Simulation summary

HSE06 on r2SCAN geometries gives a Zn atom (bonded to 6 O; 4.00 Å from the defect) at interstitial H (charge -1; as H on metal; nearest metals Ga at 1.6 Å, Zn at 1.9 Å, Ga at 3.0 Å, Ga at 3.3 Å and Ga at 3.6 Å) in amorphous Ga-Zn oxide (Ga:Zn = 2:1) (remark: such values missed their lab check; a learned potential made the glass; usually not the lowest form at this charge; includes a lasting rearrangement of the glass) a quadrupole coupling C_Q of ⁶⁷Zn of -24.1 MHz. G0W0@ωB97X-D3(BJ)//ωB97X-D3(BJ) gives gaseous SiH3(OMe) (name: methoxysilane) a binding energy of occupied level 7 (counted from the highest, with levels of like energy grouped) of 18.5 eV. HSE06 on r2SCAN geometries predicts that an extra Ru atom in amorphous SiBCN with 8% H (charge +1, Fermi level at mid-gap, mean over cells' lowest sites) (remark: not checked against measurements; the glass is a bond-switching model; the guest binds to a flaw of the glass in some cells; the glass settled further in some cells; charge or spin leaves the guest in some cells) has a solution energy (against a free Ru atom) of -3.99 eV. r2SCAN+rVV10//rev-vdW-DF2 gives the reaction MoBr4(g) + 3 SiH4(g) → MoSi2(s) + SiBr4(g) + 6 H2(g) (remark: this method missed its lab check, putting depositions too far uphill) an electronic reaction energy of -3.75 eV, a reaction free energy with each gas at 1 bar (200 °C) of -5.07 eV, a reaction free energy with each gas at 1 bar (300 °C) of -5.31 eV and a reaction free energy with each gas at 1 bar (400 °C) of -5.56 eV.